First-principles data

Q: What does HSE06 give for an interstitial C atom close to the interface between Al2O3 and 4H-SiC(0001) (depth 4.0 Å in the amorphous Al2O3 from interface 2 with the C-face (000-1) 4H-SiC, bonds to 1 Al and 2 O when charged +2, to 5 Al when charged -4) (remark: one site in one model; a metastable level; includes a wider rearrangement of the stack; not converged with the cell's size; this method missed its lab check; includes rebonding)?
A: The vertical transition level for charge +1 to 0 above the VBM of 4H-SiC is 3.15 eV, the energy gained by relaxing the defect in charge state 0 from the geometry of charge state +1 is 2.55 eV and the ΔQ = (Σ mi ΔR_i²)^½ between charge states +1 and 0 is 16.3 amu^½ Å.